Simulation summary

When CuCd$_{2}$ScS$_{4}$ in I$\bar{4}$2m, No. 121 is calculated with PBEsol, the mass density is 4.274 g/cm^3, the nearest-neighbor distance averaged over all atoms is 2.370 Å, the a is 5.619 Å, the cell length c is 11.36 Å and the average nearest-neighbor distance around Cd (CN = 4) is 2.520 Å.
We ran PBEsol on In$_{2}$Al$_{2}$As$_{3}$N in P3m1, No. 156 and found that its mass density is 4.930 g/cm^3, its nearest-neighbor distance averaged over all atoms is 2.311 Å, its a is 3.954 Å, its cell length c is 25.99 Å, its average nearest-neighbor distance around N (CN = 4) is 2.213 Å and its average nearest-neighbor distance around As (CN = 4) is 2.511 Å.
When MgZnCd$_{8}$Se$_{10}$ in Pm, No. 6 is calculated with PBE, the mass density is 5.114 g/cm^3, the nearest-neighbor distance averaged over all atoms is 2.633 Å, the a is 7.512 Å, the lattice parameter b is 4.340 Å, the cell length c is 17.89 Å and the conventional-cell β is 98.05 deg.
We ran PBEsol on CsKSiF6 in F-43m and found that its mass density is 3.323 g/cm^3, its nearest-neighbor distance averaged over all atoms is 2.016 Å, its a is 8.563 Å, its average nearest-neighbor distance around Cs (CN = 12) is 3.057 Å and its average nearest-neighbor distance around K (CN = 12) is 3.057 Å.
When Sr2TeS in P4/mmm is calculated with PBEsol, the mass density is 4.394 g/cm^3, the nearest-neighbor distance averaged over all atoms is 3.162 Å, the average nearest-neighbor distance around Te (CN = 6) is 3.163 Å and the average nearest-neighbor distance around S (CN = 6) is 3.163 Å.
When CaZnCr$_{4}$S$_{8}$ in F$\bar{4}$3m, No. 216 is calculated with PBE, the mass density is 3.456 g/cm^3, the nearest-neighbor distance averaged over all atoms is 2.415 Å, the a is 10.31 Å, the average nearest-neighbor distance around Zn (CN = 4) is 2.428 Å and the average nearest-neighbor distance around Ca (CN = 4) is 2.580 Å.
When Cu$_{2}$ZnSnSeS$_{3}$ in P1, No. 1 is calculated with PBEsol, the mass density is 4.984 g/cm^3, the nearest-neighbor distance averaged over all atoms is 2.319 Å, the a is 5.448 Å, the lattice parameter b is 5.453 Å, the cell length c is 6.674 Å and the average nearest-neighbor distance around S (CN = 4) is 2.334 Å.
We ran PBEsol on MgCdZn$_{3}$O$_{5}$ in Cm, No. 8 and found that its mass density is 5.439 g/cm^3, its nearest-neighbor distance averaged over all atoms is 1.990 Å, its a is 17.21 Å, its lattice parameter b is 3.283 Å, its cell length c is 4.631 Å and its conventional-cell β is 105.6 deg.
We ran PBE on Fe$_{3}$NiSb$_{7}$As in Pm, No. 6 and found that its mass density is 7.960 g/cm^3, its nearest-neighbor distance averaged over all atoms is 2.522 Å, its a is 5.686 Å, its lattice parameter b is 3.287 Å, its cell length c is 12.88 Å and its conventional-cell β is 90.73 deg.
When TaNb$_{3}$Se$_{16}$I$_{2}$ in I222, No. 23 is calculated with PBEsol, the mass density is 5.783 g/cm^3, the nearest-neighbor distance averaged over all atoms is 2.518 Å, the a is 9.406 Å, the lattice parameter b is 9.460 Å, the cell length c is 12.76 Å and the average nearest-neighbor distance around Ta (CN = 8) is 2.644 Å.
When Cu3AgIn4S8 in C2 is calculated with PBEsol, the mass density is 4.891 g/cm^3, the nearest-neighbor distance averaged over all atoms is 2.329 Å, the a is 7.826 Å, the lattice parameter b is 11.17 Å, the cell length c is 7.881 Å and the conventional-cell β is 90.17 deg.
When CsK2Cl3 in C2/m is calculated with LDA, the mass density is 3.243 g/cm^3, the nearest-neighbor distance averaged over all atoms is 3.192 Å, the a is 10.79 Å, the lattice parameter b is 7.564 Å, the cell length c is 8.401 Å and the conventional-cell β is 108.6 deg.